bare amorphous InGaZnO4, O atom (bonded to 2 H, and to Zn of the surface; donating an H bond to O) of intact adsorbed H2O, coverage 0.86 per nm²; HSE06 ΔSCF on r²SCAN+rVV10 geometries (remark: not checked against measurements; one small patch, and a learned potential made the glass; at best metastable, as a reacted form is lower); ΔBE(O 1s) vs. gas-phase H2O (reference O bonded to 2 H): -0.26 eV
monoclinic zirconia, In_Zr center, charge -1, atom: O with 3 Zr at 2.12 to 2.22 Å and 1 In at 2.40 Å, 2.4 Å from the defect; HSE06 ΔSCF on r²SCAN geometries (remark: such values missed their lab check); oxygen 1s core-electron binding energy minus its value at the same site in the defect-free lattice: -0.53 eV; O 1s binding energy minus its site-averaged value in the defect-free lattice: -0.28 eV
a-In–Ga–Zn–O with cation ratio In:Ga:Zn = 1:1:2, O atom (of a hydroxyl; neighbours Ga at 2.04 Å (which has 5 O), Zn at 2.12 Å (4 O), Zn at 2.16 Å (4 O); H at 0.969 Å; 0.97 Å from the defect) at interstitial H (charge -1; as a hydroxyl; nearest metals Ga at 2.3 Å, Zn at 2.4 Å, Zn at 2.5 Å, Zn at 2.5 Å and In at 3.1 Å); HSE06 ΔSCF on r²SCAN geometries (remark: a learned potential made the glass; it may ionize in a larger cell; metals trap two of the electrons, and in HSE06 such forms are almost never as stable as charge +1; without the cell's charged background, about 0.2 eV higher per unit of positive charge); XPS chemical shift ΔEb of the O 1s level relative to its mean in the defect-free film: 1.92 eV
amorphous HfO2 on amorphous InGa3Zn2O8, O atom (bonded to 2 Ga at 1.84 to 1.91 Å and 1 In at 2.16 Å; 3.1 Å into the amorphous InGa3Zn2O8 from the interface) in a stack; PBEsol ΔSCF on HSE06 geometries (remark: atoms' shifts narrowly missed their lab check; one small model of the interface); oxygen 1s binding energy minus its average over the interior of the amorphous InGa3Zn2O8 layer: -0.77 eV; initial-state contribution to the O 1s core-level shift relative to the mean line inside the amorphous InGa3Zn2O8: -0.84 eV; final-state (relaxation) component of the O 1s chemical shift referenced to the mean peak position inside the amorphous InGa3Zn2O8: 0.07 eV
amorphous ZrO2 sandwiched between TiN(001) electrodes with 5.2 additional O atoms/nm², O atom (bonded to 3 Zr at 2.08 to 2.22 Å; 4.0 Å into the amorphous ZrO2 from the electrode's outer plane) in a stack; r²SCAN ΔSCF (remark: atoms' shifts narrowly missed their lab check; one small model of the interface; the shift's zero is unsure by a few tenths of an eV); ΔBE(O 1s) vs. the mean in amorphous ZrO2 at 3–5.5 Å from the metal: -0.29 eV
a-In–Ga–Zn–O with cation ratio In:Ga:Zn = 2:1:3, O atom (of those within 4 Å) whose 1s level changes most at an O vacancy (charge 0); LAK ΔSCF on r²SCAN geometries (remark: not checked against measurements; a learned potential made the glass; some sites may ionize in a larger cell; some sites include a lasting rearrangement of the glass); avg. ΔBE(O 1s) (8 sites, vs. mean O BE of the defect-free film): -0.26 eV; O 1s chemical shift with respect to the average O 1s binding energy in the defect-free film, lowest of 8 sites: -1.11 eV; highest O 1s core-level shift among 8 sites, relative to the mean O 1s binding energy of the defect-free film: 0.26 eV; O 1s ΔBE spread (1σ over 8 sites): 0.46 eV
a-In–Ga–Zn–O with cation ratio In:Ga:Zn = 1:3:6, O atom (neighbours Ga at 1.85 Å (which has 4 O), Zn at 1.93 Å (4 O), Zn at 1.99 Å (4 O), Zn at 2.13 Å (4 O)), defect-free, quenched sample 4; LAK ΔSCF on r²SCAN geometries (remark: not checked against measurements; a learned potential made the glass); XPS chemical shift ΔEb of the O 1s level relative to its mean in the defect-free film: 0.25 eV
pristine RuAl(110), O atom (bonded to H and C, and to Ru of the surface) of intact adsorbed HCOOH, coverage 1.00 per nm²; PBEsol ΔSCF on r²SCAN+rVV10 geometries (remark: not checked against measurements; at best metastable, as a reacted form is lower); ΔBE(O 1s) vs. O bonded to H and C in HCOOH(g), bare-surface work function added: -2.57 eV
alpha-alumina in R-3c, rhombohedral, F_O center, charge +1, atom: O with 4 Al at 1.87 to 1.96 Å, 2.6 Å from the defect; HSE06 ΔSCF on r²SCAN geometries (remark: such values missed their lab check); ΔEB(O 1s) relative to the perfect crystal: 0.63 eV
β-gallium oxide, Y_Ga center, charge 0, on the Ga site with 6 O at 1.94 to 2.07 Å, atom: O with 3 Ga at 1.86 to 1.98 Å, 3.1 Å from the defect; HSE06 ΔSCF on r²SCAN geometries (remark: such values missed their lab check); oxygen 1s core-electron binding energy minus its value at the same site in the defect-free lattice: 0.21 eV; O 1s binding energy minus its site-averaged value in the defect-free lattice: 0.34 eV
CH3-functionalized a-SiO2 with 4.1 Si-CH3 sites per nm², O atom (in C5H10O2; bonded to H and C) of reacted tBuCOOH (turned into C6H13O2 (with CH3 from the slab, on Si)), coverage 0.69 per nm²; PBEsol ΔSCF on r²SCAN+rVV10 geometries (remark: not checked against measurements; one small patch, and a learned potential made the glass; other products may be lower); core-level O 1s binding-energy shift (relative to O bonded to H and C in gaseous tBuCOOH): -2.00 eV
Si(001)–SiO2 interface model 2, O atom (bonded to 2 Si at 1.61 to 1.64 Å with an angle of 148°; 2.6 Å from the defect's centre; 0.4 Å into the amorphous SiO2 from the interface) at interstitial H (charge +1; 0.2 Å into the Si from the interface) in a stack; PBEsol ΔSCF on HSE06 geometries (remark: atoms' shifts narrowly missed their lab check; one small model of the interface; includes a wider rearrangement of the stack; atoms move off their sites); EB − ⟨EB⟩ for O 1s (average taken inside the amorphous SiO2 without the defect): -0.37 eV; O 1s binding energy shift due to initial-state effects, relative to the line averaged over the interior of the amorphous SiO2 before the defect is introduced: 0.81 eV; core-hole screening part of the oxygen 1s XPS peak shift from the mean position inside the defect-free amorphous SiO2 layer: -1.18 eV
a-In–Ga–Zn–O with cation ratio In:Ga:Zn = 2:1:1, O atom (neighbours Ga at 1.89 Å (which has 4 O), In at 2.07 Å (4 O), In at 2.30 Å (6 O); 2.07 Å from the defect) at an O vacancy (charge +2; the missing O was bonded to 4 In; nearest metals In at 2.1 Å, In at 2.2 Å, In at 2.6 Å, In at 2.9 Å and In at 3.5 Å); LAK ΔSCF on r²SCAN geometries (remark: not checked against measurements; a learned potential made the glass; without the cell's charged background, about 0.2 eV higher per unit of positive charge); XPS chemical shift ΔEb of the O 1s level relative to its mean in the defect-free film: 0.50 eV
amorphous In-Ga-Zn oxide (In:Ga:Zn = 10:1:1), O atom (neighbours In at 2.11 Å (which has 6 O), In at 2.12 Å (4 O), Zn at 2.13 Å (4 O), In at 2.28 Å (3 O); 3.35 Å from the defect) at an O vacancy (charge 0; the missing O was bonded to 3 In; nearest metals In at 1.3 Å, In at 1.9 Å, In at 2.5 Å, In at 3.6 Å and In at 3.6 Å); LAK ΔSCF on r²SCAN geometries (remark: not checked against measurements; a learned potential made the glass; includes a lasting rearrangement of the glass); XPS chemical shift ΔEb of the O 1s level relative to its mean in the defect-free film: 0.47 eV
hydroxylated m-HfO2(-111) with terminal and bridging OH coverages of 2.3 and 2.3 nm⁻², O atom (in C5H13O2Si; bonded to C and Si, and to Hf of the surface; one of 2 alike) of the adsorbed product of the step O-H* + Si(nPr)(OMe)3 → O-Si(nPr)(OMe)2* + MeOH, coverage 0.76 per nm²; r²SCAN ΔSCF on r²SCAN+rVV10 geometries (remark: not checked against measurements; the product may have lower forms); core-level O 1s binding-energy shift (relative to O bonded to C and Si in gaseous Si(nPr)(OMe)3): -0.51 eV; initial-state part of the O 1s shift (relative to O bonded to C and Si in gaseous Si(nPr)(OMe)3): 1.09 eV; final-state (screening) part of the O 1s shift (relative to O bonded to C and Si in gaseous Si(nPr)(OMe)3): -1.60 eV
orthorhombic HfO2(100) on amorphous Al2O3, O atom (bonded to 3 Hf at 1.97 to 2.22 Å; 1.9 Å into the orthorhombic HfO2 from the interface) in a stack; PBEsol ΔSCF on HSE06 geometries (remark: atoms' shifts narrowly missed their lab check; one small model of the interface); ΔBE(O 1s) vs. the o-HfO2 interior mean: -0.11 eV; initial-state part of the O 1s shift (relative to the mean line inside the orthorhombic HfO2): -0.13 eV; final-state (screening) part of the O 1s shift (relative to the mean line inside the orthorhombic HfO2): 0.02 eV
pristine Mo(110), O atom (bonded to N, and to 2 Mo of the surface) of intact adsorbed NO, coverage 0.89 per nm²; PBEsol ΔSCF on r²SCAN+rVV10 geometries (remark: not checked against measurements); EB(O 1s) + Φ(adsorbate-free surface) − EB(O 1s of O bonded to 2 H in gas-phase H2O): -3.59 eV
TiN(111)/o-Hf0.5Zr0.5O2/TiN(111) capacitor with 5.6 excess O atoms/nm², O atom (bonded to 2 Hf at 2.14 to 2.29 Å and 3 Ti at 2.17 to 2.47 Å; 1.5 Å outside the electrode's outer plane that the polarization points towards) in a stack; LAK ΔSCF on r²SCAN geometries (remark: atoms' shifts narrowly missed their lab check; one small model of the interface; the oxide has a head-to-head domain wall; the shift's zero is unsure by a few tenths of an eV); O 1s core-level shift relative to the mean binding energy in orthorhombic Hf0.5Zr0.5O2 3 to 5.5 Å from the metal: 0.06 eV
Al2O3 on Al0.25Ga0.75N(0001), O atom (bonded to 3 Al at 1.76 to 1.86 Å; 2.5 Å from the defect's centre; 2.9 Å into the amorphous Al2O3 from the interface at the N face (000-1) of Al0.25Ga0.75N) at an O vacancy (charge +2; 1.1 Å into the amorphous Al2O3 from the interface at the N face (000-1) of Al0.25Ga0.75N) in a stack; r²SCAN ΔSCF on HSE06 geometries (remark: atoms' shifts narrowly missed their lab check; one small model of the interface; the glass has partly ordered; includes a wider rearrangement of the stack); ΔBE (O 1s, same atom, with defect minus without): 0.90 eV
amorphous InGaZnO4 capped with amorphous Al2O3, O atom (bonded to 1 Ga at 1.89 Å, 2 Zn at 2.05 to 2.06 Å and 1 In at 2.29 Å; 2.5 Å from the defect's centre; 5.7 Å into the amorphous InGaZnO4 from the interface) at an O vacancy (charge 0; 6.4 Å into the amorphous InGaZnO4 from the interface) in a stack; PBEsol ΔSCF on HSE06 geometries (remark: atoms' shifts narrowly missed their lab check; one small model of the interface); ΔBE (O 1s, same atom, with defect minus without): 0.30 eV; O 1s core-level shift in the initial-state approximation, with respect to the same atom in the absence of the defect: 0.56 eV; contribution of final-state screening to the oxygen 1s XPS shift compared with the same atom without the defect: -0.26 eV
SiO2 on 4H-SiC(11-20), O atom (bonded to 2 Si at 1.63 to 1.64 Å with an angle of 125°; 2.8 Å from the defect's centre; 0.6 Å into the amorphous SiO2 from the interface) at a C dangling bond (backed by three Si) with added F (charge 0; 0.2 Å into the 4H-SiC from the interface) in a stack; HSE06 ΔSCF (remark: atoms' shifts narrowly missed their lab check; one small model of the interface); EB − ⟨EB⟩ for O 1s (average taken inside the amorphous SiO2 without the defect): -0.98 eV
amorphous In2O3, O atom (neighbours In at 2.10 Å (which has 5 O), In at 2.17 Å (5 O), In at 2.27 Å (5 O), In at 2.39 Å (6 O); 2.72 Å from the defect) at an O vacancy (charge 0; the missing O was bonded to 4 In; nearest metals In at 2.0 Å, In at 2.0 Å, In at 2.4 Å, In at 2.7 Å and In at 4.0 Å); LAK ΔSCF on r²SCAN geometries (remark: not checked against measurements; a learned potential made the glass; it may ionize in a larger cell); XPS chemical shift ΔEb of the O 1s level relative to its mean in the defect-free film: 0.30 eV
a-InGaO (In:Ga = 3:1), O atom (neighbours In at 2.11 Å (which has 6 O), In at 2.16 Å (6 O), In at 2.30 Å (5 O), In at 2.64 Å (6 O); 2.58 Å from the defect) at interstitial H (charge -1; as H on metal; nearest metals In at 1.8 Å, In at 2.2 Å, In at 2.5 Å, In at 3.0 Å and In at 3.1 Å); HSE06 ΔSCF on r²SCAN geometries (remark: not checked against measurements; a learned potential made the glass; usually not the lowest form at this charge; without the cell's charged background, about 0.2 eV higher per unit of positive charge); XPS chemical shift ΔEb of the O 1s level relative to its mean in the defect-free film: -0.89 eV